DFT results

HfZrO4 (P-1), Rh on Zr's site, an ordered alloy / HSE06 (remark: less sure for a partly filled d or f shell; a charge may not be stable; the host's gap may be too narrow) / trap level E_t − E_v (−/2−) 4.10 eV / trap depth E_c − E_t (−/2−) 1.35 eV / trap level E_t − E_v (2−/3−) 4.23 eV / trap depth E_c − E_t (2−/3−) 1.22 eV
OH-terminated a-InGaZnO4 with 5.2 HCl/nm² adsorbed (rearranged structure), periodic surface cell, 1.16 nm² in area / r2SCAN+rVV10 (remark: a rebuilt layer, which a real surface needn't reach; one patch of a glass that a learned potential made) / number of back bonds broken in the simulation cell 9
polar orthorhombic (Pca21) Hf0.5Zr0.5O2 with Al on 12.5% of the cation sites and W on 6.25% of the cation sites, stress-free, one quasi-random Hf13Zr13Al4W2O64 cell, uniform polarization reversal with the polar and spacer layers swapping roles / PBEsol (remark: not checked against measurements) / ΔE(reversed − initial), same dopant site occupancy -21.4 meV per formula unit / half of the polarisation reversal 2P_s along the c-axis 37.4 μC cm⁻²
bare amorphous Al2O3 substrate, surface Al atom (bonded to 3 O, and to N of the adsorbate; 0.2 Å below the adsorbate-free surface's top heavy atom) beside intact adsorbed HNMe2, coverage 0.90 × 10¹⁴ cm⁻² / r2SCAN ΔSCF on r2SCAN+rVV10 geometries (remark: one small patch, and a learned potential made the glass) / Al 2p3/2 CLS relative to the substrate component -0.87 eV / initial-state Al 2p3/2 chemical shift referenced to the substrate signal -1.13 eV / final-state contribution to the Al 2p3/2 core-level shift relative to the substrate peak 0.26 eV
cubic In2O3, Ti–O complex (Ti_In–O_i), charge +2, spin 1/2, on the In site with 6 O at a mean 2.19 Å, about C1 symmetry, nucleus: In with 6 O at 2.13 to 2.24 Å, 4.94 Å from the atom with the most spin / DD-PBE0 on HSE06 geometries (remark: the sign means little, as η is near 1) / quadrupolar coupling constant C_Q of ¹¹⁵In 91.4 MHz
Si(SiH3)2F-H + H3O⁺ (aq), acid hydrolysis of the Si-H bond (Si cluster), 3 added explicit waters, c(etchant) = 1 mol/L, along the associative path / PBE0-D3(BJ)/SMD//B3LYP-D4 (remark: this method missed its lab check; probably too high, as the hydronium must stay beside the bond) / Gibbs free energy of association of the separated reactants into the reactant complex at 25 °C 35.6 kJ mol⁻¹ / free energy ΔG of the reaction intermediate referenced to infinitely separated reactants (adduct, 25 °C) 65.9 kJ mol⁻¹ / free energy of the second transition state (Si–H bond breaking with 2 hydrogen transfers) with respect to the isolated reactants at 25 °C 99.2 kJ mol⁻¹ / ΔG of the product complex vs. separated reactants (25 °C) -30.2 kJ mol⁻¹
the reaction H2O* + I* → HI* + OH* on Mo(321) precovered with 6.3 I per nm², 1.11 nm² cell / RPBE//rev-vdW-DF2 (remark: not checked against measurements; an adsorbed state may be short-lived) / reaction energy with each species adsorbed separately 0.77 eV
an isolated pair of neutral Os and Hg atoms, lowest electronic state found, spin-unrestricted / scalar-relativistic LDA (remark: unlike r2SCAN's) / number of spin-up minus spin-down electrons with the atoms 0.8 Å apart 0.00 / number of spin-up minus spin-down electrons with the atoms 2 Å apart 2 / number of spin-up minus spin-down electrons with the atoms 2.2 Å apart 2
amorphous Hf2Si2O5N2, one He atom, at one cell's lowest site, centred 2.75 Å from the nearest atom of the undisturbed glass, closest contact He to O 2.76 Å, at rest / r2SCAN+rVV10 (remark: a learned potential made the glass) / Bader atomic charge Q(He) -0.01 e / maximum host-atom displacement 0.01 Å / deformation energy of the glass 0.00 eV
(101)-oriented alpha-cristobalite SiO2 with a silanol number of 4.9 OH/nm2 (all single silanols), reaction O-SiH2(NEt2)* + H2O → O-SiH(NEt2)(OH)* + H2 (co-reactant's ligand exchange; following O-H* + SiH2(NEt2)2 → O-SiH2(NEt2)* + HNEt2; the grafted Si is bonded to one O of the surface), simulation box cross-sectional area: 1.63 nm2 / HSE06-D3(BJ)//r2SCAN+rVV10 with a ωB97M-V cluster correction (remark: not checked against measurements) / reactant adsorption energy (negative if bound) -0.72 eV / net energy change from isolated reactants to isolated products -1.06 eV / E(adsorbed products before desorption) − E(separated reactants) -0.65 eV
4H-SiC, S–vacancy complex (S_C–V_C), 4H polytype, charge +1, spin 1/2, on the hexagonal site of C and the quasi-cubic site of C, about Cs symmetry, nucleus: C with 4 Si at 1.87 to 1.90 Å, 1.88 Å from the atom with the most spin, mean of 2 alike / HSE06 / A(¹³C) principal value (smallest in magnitude) 17.0 MHz / ¹³C hyperfine principal value A_2 (intermediate in magnitude) 17.3 MHz / ¹³C hyperfine tensor eigenvalue with the largest absolute value 39.2 MHz / core-polarization correction to the ¹³C Fermi-contact hyperfine coupling -7.74 MHz
wurtzite AlN (P63mc), Pt on Al's site, charge 0, spin 3/2, about C3v symmetry, nucleus: N with 3 Al at 1.87 Å and 1 Pt at 2.10 Å, 2.1 Å from the atom with the most spin / PBEsol on HSE06 geometries / ¹⁴N Fermi contact hyperfine constant 5.41 MHz / axial part b of the ¹⁴N hyperfine interaction (A∥ = a_iso + 2b) 2.67 MHz / ¹⁴N quadrupole coupling constant e²qQ/h 2.48 MHz / spin-up minus spin-down electron count in the atom's Voronoi cell 0.268 electrons
one Fe atom dissolved in the fluorosilicate dielectric (SiOF) with 7% F, q = +3 e, Fermi level in mid-gap, arithmetic mean over the global-minimum sites of the cells / DD-PBE0 on r2SCAN geometries (remark: not checked against measurements; the glass is a bond-switching model) / E_sol (ref. free Fe atom) 2.90 eV
CH3CH2OH* dissociation to CH3CH2O* and H* on the Rh(111) surface at a Cp precoverage of 1.9 nm⁻², slab area 1.57 × 10⁻¹⁴ cm² per cell / optB88-vdW//rev-vdW-DF2 (remark: the same calculation in rev-vdW-DF2 missed its lab check on clean surfaces' barriers) / barrier height from the adsorbed reactant to the transition state 0.67 eV / E_a of the reverse step, with the products adsorbed apart as the reference 0.80 eV
Si0.5Ge0.5(100)-(2 × 1) with singly H-capped dimer atoms and 3.3 × 10¹⁴ cm⁻² of added O, recoil ejection of SiHO from the surface, SiHO (bridging ligands included) kicked normal to and out of the surface, 1 Si-Ge, 1 Si-O and 1 O-Si bonds to the surface, Si lying 1.36 Å below the top atom, 1.22 nm² lateral cell, 0 K / r2SCAN (remark: Bader's method divides the host's own bonds unreliably) / net Bader charge of the kicked silicon atom prior to recoil 2.39 e / average QTAIM charge of the Ge atoms directly bonded to it before the impulse 0.06 e / average QTAIM charge of the Si atoms directly bonded to it before the impulse 2.57 e
the reaction Ni(acac)2* → Ni(CH3C(O)CHC(CH2)O)(acac)* + H* on Ni/Si-terminated NiSi(111) precovered with 5.2 Cl per nm², 1.54 nm² cell, acac: acetylacetonate / harmonic transition-state theory on rev-vdW-DF2 (remark: this method missed its lab check on clean surfaces' barriers; the layer rearranges into a higher form than its reference, and a lower one may exist; the search may have missed a lower arrangement of the layer; may be too fast, as any rise to the separated fragments isn't counted) / log10(k_f/s⁻¹) at 200 °C 0.5 / log10(k_f/s⁻¹) at 300 °C 2.6 / log10(k_f/s⁻¹) at 400 °C 4.1
aqueous acid attack by H3O⁺ on cluster-modeled SiGe (SiH3-GeH3) with hydrolytic Si-Ge bond rupture, direct mechanism with no adduct intermediate, 3 additional explicit waters, etchant concentration 1 mol/L / r2SCAN-D4/SMD//B3LYP-D4 (remark: this method missed its lab check; the change with temperature is unreliable; probably too high, as the hydronium must stay beside the bond; ωB97M-V's barriers for Ge and SiGe are far above those from measured etch rates) / common logarithm of the transition-state theory (TST) rate per bond per second in 1 molar etchant at 80 °C -10.6 / common logarithm of the transition-state theory (TST) rate per bond per second in 1 molar etchant at 160 °C -8.0
amorphous gallium zinc oxide with an atomic Ga:Zn ratio of 1:5, O atom (bonded to 4 Zn; 2.57 Å from the defect) at an O vacancy holding two H (charge +2; as one H on metal and a hydroxyl; the missing O was bonded to 1 Ga and 3 Zn; nearest metals Ga at 1.7 Å, Zn at 2.1 Å, Zn at 2.1 Å, Zn at 2.3 Å and Zn at 3.4 Å) / r2SCAN (remark: not checked against measurements; a learned potential made the glass; without the cell's charged background, about 0.2 eV higher per unit of positive charge; with the core hole its sign may differ) / initial-state O 1s core-level binding energy shift relative to the O average in the defect-free film 0.02 eV / initial-state O 1s core-level shift (CLS) from the same atom's binding energy in the pristine structure 0.18 eV
the intermediate in the aqueous cleavage of the Si-O bond of SiH3-OH by water (helped by H3PO4), 3 further explicit waters, etchant at 1 mol/L, associative path; at this point: adduct / B3LYP-D4/C-PCM / Si–O distance to the leaving group 1.957 Å
sinoite (Si2N2O), P–P complex (P_Si–P_Si), ground-state structure at each charge state q / HSE06 (remark: not checked against measurements) / trap level E_t − E_v (0/2−) 5.46 eV / pressure dependence of the (0/-2) level above E_V, d(E_T − E_V)/dP 40 meV/GPa / d(E_C − E_T)/dp, 0/-2 level 18 meV/GPa
rhombohedral LaAlO3 (R-3c), Si on Al's site next to Sr on La's site, charge 0, atom: Si with 6 O at 1.80 to 1.83 Å, part of the defect / PBEsol ΔSCF on r2SCAN geometries (remark: such values missed their lab check; the frozen core may make Si's shifts 10 to 20% too large) / ΔE_B(Si 2p) relative to Si_Al (q = +1) -0.11 eV
outward migration of F at the C54-phase TiSi2(131) surface with mixed Si/Ti termination, axes a < b < c, the most weakly bound atom of an adsorbed layer of 5.4 F atoms/nm² (4 per cell), with the others left on the surface, from its most stable site 2.15 to 4.3 Å deep to that up to 2.15 Å deep / rev-vdW-DF2 + harmonic transition-state theory (remark: not checked against measurements; metastable, as a structure with a displaced host atom lies lower; the saddle leads to a state with a displaced host atom) / log₁₀ rate constant (s⁻¹) at 200 °C 0.0 / log₁₀ rate constant (s⁻¹) at 300 °C 2.2 / log₁₀ rate constant (s⁻¹) at 400 °C 3.8
ZnO(0001) (wurtzite, hydroxylated, 5.6 bridging OH/nm²), surface Zn atom (bonded to 4 O; 1.3 Å below the adsorbate-free surface's top heavy atom; one of 3 alike) beside the adsorbed product of the step O-H* + InEt3 → O-InEt2* + C2H6, coverage 0.92 × 10¹⁴ cm⁻² / HSE06 ΔSCF on r2SCAN+rVV10 geometries (remark: its lab check passed, but had no case like this; the slab has an unscreened polarization field; the slab's own field lowers the top's lines by roughly 0.2 eV against the substrate's; the product may have lower forms) / Zn 2p3/2 CLS relative to the substrate component 0.66 eV
CH3CO adsorbed on Al/Cu-terminated η2-CuAl(001) (axes b < c < a) / r2SCAN+rVV10//rev-vdW-DF2 (remark: the same calculation in rev-vdW-DF2 missed its lab check) / formation energy w.r.t. CH4(g) + H2O(g) + H2(g) 1.56 eV